Computed values

| compound | space group | system | method | remark | result |
|---|---|---|---|---|---|
| baddeleyite (ZrO2) | - | O_i–Nb_Zr pair, charge 0, spin 1/2, about C1 symmetry, nucleus: Zr with 8 O at 2.07 to 2.36 Å, 2.12 Å from the atom with the most spin | r²SCAN on HSE06 geometries | this charge is never the stable one | ⁹¹Zr quadrupole coupling constant CQ 25.7 MHz; integrated spin magnetization in the atom's Voronoi volume -0.016 electrons |
| ordered Hf0.5Zr0.5O2 | Pc | V_O–Mg_Hf pair, polar orthorhombic phase, Hf and Zr in alternate (001) planes, charge -1, spin 1/2, on the O site with 2 Hf and 1 Zr at a mean 2.11 Å, about C1 symmetry, nucleus: Zr with 6 O at 2.02 to 2.23 Å, with the most spin | hybrid DFT (HSE06) | - | ⁹¹Zr quadrupole coupling constant CQ -59.2 MHz; ηQ 0.28; integrated spin magnetization in the atom's Voronoi volume 0.294 electrons; integrated s spin density inside the atomic PAW sphere 0.029 electrons; local p-channel spin population (PAW-sphere projection) 0.006 electrons; integrated d spin density inside the atomic PAW sphere 0.124 electrons |
| m-HfO2 | - | Zr_Hf–S_O pair, charge +1, spin 1/2, on the O site with 3 Hf at a mean 2.08 Å, about C1 symmetry, nucleus: Zr with 6 O at 2.04 to 2.23 Å and 1 S at 2.89 Å, part of the defect, 2.89 Å from the atom with the most spin | r²SCAN on HSE06 geometries | this charge is never the stable one | ⁹¹Zr quadrupole coupling constant CQ -50.0 MHz; integrated spin magnetization in the atom's Voronoi volume 0.023 electrons |